Computed values

| Crystal | Symmetry | System | Theory | Remark | Vertical emission energy for radiative electron capture at charge state +2 [eV] | Vertical photoionization energy for electron emission from charge state +1 [eV] |
|---|---|---|---|---|---|---|
| monoclinic HfO2 | P21/c | La on Hf's site next to interstitial Cu, net spin 0 μB at charge +2 and 1 μB at charge +1, in a metastable form at charge +1 | DD-r2SCAN | such values missed their lab check | 4.14 | 6.35 |